Within r2SCAN+rVV10, C28H26N4NiS4 (P-1) is found to have a heat of formation of 0.0 eV/atom.
Within DFT-r2SCAN, YScMg14 (P4/mmm) is found to have an interband contribution to ε2 at 3 eV of 8.8 and an interband contribution to ε2 at 5 eV of 1.4.
Within DFT-r2SCAN, Ca2LaSi6 (P6/mmm) is found to have an absolute value of the nuclear quadrupole coupling constant of lanthanum of 7.10 MHz, a frequency of the uppermost La NQR line of 1.52 MHz, a main component Vzz of the EFG tensor at Si of -2.49 ×10²¹ V/m² and a quadrupole asymmetry parameter for silicon of 0.28.
ordered Rb0.5K0.5S (P-62m) was studied in r2SCAN+rVV10, where its in-plane (ab) hole effective mass equals 5.5 mₑ and its c-axis hole mass mh,c equals 1.6 mₑ.